crystal; symmetry; system; functional; result
HfPtHg; No. 11; -; DFT (PBEsol); "density of states within about 0.4 eV of the Fermi level 0.437 states/eV per atom; highest zone-centre vibration of the computed cell 154.9 cm⁻¹"
Fr2Na3I2Cl3; No. 8; -; HLE17; calculated band gap 4.98 eV
Li2PbGeCl6; No. 146; -; DFT-LDA; volume 21.3 Å³ per atom
CuCd2InSe4; Cm; +2% biaxial strain in the (010) plane; DFT (r2SCAN); "energy relative to the unstrained cell 5.610 meV/atom; mean in-plane stress, positive in tension 1.681 GPa"